[r2SCAN+rVV10] TeSe₂ in C2/m, no. 12: computed bandgap = 0.4 eV
[HSE12s+SOC] ordered Ta₂Ge₀.₅Si₀.₅, slab model of the (101) surface, approx. thickness 8 Å, Pd instead of the outermost Ge: computed bandgap = 0.0 eV
[HSE03] Zr₅Fe₄Rh in P4/mmm, no. 123: computed bandgap = 0.0 eV
[r2SCAN meta-GGA] ordered Cs₀.₂₅Rb₀.₇₅Au in R3̄m, no. 166, (101̄0) surface plane, slab thickness = 8.3 Å: computed bandgap = 1.6 eV
[r2SCAN meta-GGA] TaRuSi in Pnma, no. 62, (010) surface plane, slab thickness = 7.7 Å: computed bandgap = 0.0 eV [experimental value: bulk TaRuSi (oI36, Ima2): band gap 0 eV (a metal, no gap)]
[HSE12s] Pd₄BiAs₃ in Imm2, no. 44, (010) surface plane, slab thickness = 6.0 Å: computed bandgap = 0.0 eV
[HSE06 hybrid DFT] TaVSi2As2 in P4mm: computed bandgap = 0.0 eV
[r2SCAN+D3(BJ)-ATM] K2VBr6 in C2/m, (001) surface, 11.8 Å film: computed bandgap = 0.6 eV
[HSE06 hybrid DFT] ordered PbS₀.₄Se₀.₆ in Immm, no. 71: computed bandgap = 0.8 eV
[SCAN0] ordered Mg₀.₅Zn₀.₂₅Hg₀.₂₅SiAs₂ in Pm, no. 6: computed bandgap = 0.5 eV
[rVV10] NbFeSe₂ in P2₁/c, no. 14, 2D slab, thickness of 2 layers: computed bandgap = 0.0 eV
[rVV10] Ga₂SnI₆ in R3, no. 146, 2D slab, thickness of 2 layers: computed bandgap = 1.8 eV